Experiment gives ZnS (hexagonal (C6v)) an electron mass of 0.28 m_e (single crystal). Calculations on ZnS (space group P3m1, trigonal) with DFT-PBE yield an effective mass of electrons of 0.17 m0.
Calculations on AlGaO3 (space group R32, rhombohedral) (-3.6% biaxial strain in the (11-20) plane) with DFT-PBEsol yield an effective mass of electrons of 0.34 m0.
Calculations on MnSiCl6 (space group R3, rhombohedral) with DFT (LDA) yield a formation energy per atom of -1.3 eV/atom.
Calculations on a nanosheet of SnSSe (-2.4% uniaxial strain along a shortest lattice vector) with DFT-r2SCAN yield an effective mass of electrons of 0.34 m0.
In experiments on PtSc (Pm-3m), the Debye temperature is 227 K (CsCl type, calorimetric, extrapolated to 0 K). Calculations on CsCl-type PtSc with DFT (LDA) yield a second-order elastic constant C44 of 60.52 GPa, a ν_VRH of 0.372, a speed of sound (longitudinal, polycrystalline) of 4.338 km s⁻¹, an isotropic aggregate V_S of 1.957 km s⁻¹ and a θ_D^el of 256.4 K.
With DFT (LDA), we obtain for SnSiGe2 (space group P-4m2) (-1% biaxial strain in the (001) plane) a cell volume per atom of 24 Å3/atom.
Calculations on fcc Zr with DFT-r2SCAN yield a near-Fermi-level density of states (DOS, window half-width ≈ 0.2 eV) of 1.417 states/eV per atom, a Fermi velocity averaged over the Fermi surface of 4.954 10⁵ m/s and a structural energy difference relative to the P6/mmm form of 70.65 meV per atom.
Calculations on ordered Sn0.4Ge0.6 (space group R-3m, rhombohedral) (+0.8% biaxial strain in the (0001) plane) with DFT-PBE yield a perpendicular strain ε_⊥ along the (0001) normal of -0.344 %.